First-principles data

Within r2SCAN, La2ZnCrO6 (11-20) (#148) (11.1 Å slab) is found to have a mean nearest-neighbor separation of 1.977 Å, a slab thickness d between the centres of the outermost atoms of 10.40 Å and a closest atom–atom distance of 1.640 Å.
Within r²SCAN+D3(BJ), Cr_Si in SiS2 (silicon(IV) sulfide) (#14) (1-in-12 replacement) is found to have a total magnetization of the cell of 2 μ_B and a largest local magnetic moment (spin contribution) of 1.962 μ_B.
Within MS-PBEl, a film with its surfaces parallel to the (110) planes of Au4Si (about 8 Å thick, with copper in place of the outermost gold) is found to have an electron affinity χ of 4.56 eV.
Cl_S (site 1 of 3) in HfSnS3Te (#156) (1-in-12 replacement) was studied in HSE06+D3(BJ), where its density of states N(E) averaged over approximately EF ± 0.4 eV equals 0.316 states/eV per atom.
O substituting for N (site 2 of 3) in Zr3Nb2MoN6 (P-6m2) (4.17% O) was studied in HSE06, where its density of states N(E) averaged over approximately EF ± 0.4 eV equals 0.320 states/eV per atom.
Within HISS, FePd4CoPt3 (#8) is found to have a calculated Eg of 0.00 eV.
VMo2 (010) (#63) (19.5 Å slab) was studied in r²SCAN+D3(BJ), where its WF equals 4.60 eV.
Ni2CuAl4 (#166) was studied in MACE-MPA-0 (machine-learned potential) (remark: without LO-TO splitting), where its top zone-centre optical mode equals 338 cm⁻¹.